HISS predicts that AlW4 [I4/m] has a theoretical E_gap of 0.00 eV.